{"formula": "SnGe2N4", "sg": "R3m, #160", "xc": "HSE06@PBE", "calculated Eg^dir [eV]": 2.155}
{"formula": "BaCl2 (barium chloride)", "sg": "Pnma, #62", "case": "under biaxial strain of -2.4% in the (001) plane", "xc": "DFT (LDA)", "calculated Eg^dir [eV]": 4.552}